First-principles data

## monoclinic V2TaNbO8 [Pm]
AM05+U results
remark: doubtful: it includes the strain energy of another functional's geometry
mixing energy relative to VNbO4 and VTaO4 in the Pmn21 structure: -4.910 meV atom⁻¹

## Co3B [Pnma], (010) surface, 9.8 Å film
PBEsol results
mean nearest-neighbor separation: 1.991 Å
slab thickness d between the centres of the outermost atoms: 8.832 Å
minimum atomic pair distance r_min: 1.955 Å

## NbAs [I41md], (100) surface, 3.4 Å film
LDA results
E_vac − EF: 5.1 eV

## CoNiSi4 [R-3m]
r²SCAN+rVV10 results
average DOS within approximately ±0.4 eV of the Fermi level: 0.167 states/eV per atom

## CuPt-ordered Ga2PAs [R3m], neutral Ga vacancy (next to 1 As and 3 P), 28-atom cell, from the pure elements
PBE results
defect formation energy: 4.0 eV

## (101)-oriented ThCr2Si2-type SrCo2P2 surface, film thickness 10.6 Å
PBEsol results
mean nearest-neighbor separation: 2.338 Å
slab thickness d between the centres of the outermost atoms: 9.615 Å
minimum atomic pair distance r_min: 2.099 Å

## alpha-silicon nitride, Vac_N^{0} (site 2 of 4), Si-rich environment, 28 atoms per supercell
MACE-MPA-0 (machine-learned potential) results
defect formation energy: 2.7 eV

## In3GaSbP3 [R3m], neutral Ga vacancy, 32-atom cell, from the pure elements
PET-MAD-S 1.6 (machine-learned potential) results
defect formation energy: 2.3 eV